When substitutional carbon on the indium site ($\mathrm{C_{In}}$) in In1 P1 (defect charge +1, conc. 1E20 cm-3, temp. 300 K, relaxation-time approx., w/o free-carrier scattering) is calculated with PBEsol (partly with r2SCAN force constants) + T-matrix and Boltzmann transport (remark: the same calculation in r2SCAN missed its lab check on dopants that give free carriers; the defect's scattering is probably a little low), the frequency below which phonons contribute 50% of κ$_{L}$ is 1.0 THz and the phonon mean free path Λ corresponding to a normalized cumulative thermal conductivity of 50% is 500 nm. We ran PBEsol (partly with r2SCAN force constants) + T-matrix and Boltzmann transport on Sb on Al's site in zinc-blende AlP (F-43m) (neutral, 1e20 defects/cm³, 300 K, relaxation-time approximation) (remark: the same calculation in r2SCAN missed its lab check; from a small supercell, whose images affect the defect strongly; the force constants are rough) and found that its frequency below which phonons contribute 50% of κ$_{L}$ is 3.8 THz and its phonon mean free path Λ corresponding to a normalized cumulative thermal conductivity of 50% is 47 nm.